Calculated properties

YBi2O4F (space group P4/mmm)
functional: r2SCAN meta-GGA
distance to the next valence band: 0.47 eV

LaFeO3 (space group Imma)
functional: r²SCAN+U
nearest neighbours (Fe–O): 2.00 Å
nearest neighbours (La–O): 2.38 Å

inverse Heusler Fe2RuGe
functional: r2SCAN meta-GGA
electrons per atom (filled shells, Ge 4p): 3.1
band centre from the Fermi level (filled shells, Ge 4p): -4.71 eV

C12H12Cl4N2O2U (space group P-1)
functional: r²SCAN+rVV10
nearest neighbours (N–H): 1.02 Å
nearest neighbours (H–C): 1.08 Å
nearest neighbours (C–C): 1.35 Å
nearest neighbours (U–O): 1.78 Å
nearest neighbours (H–Cl): 2.47 Å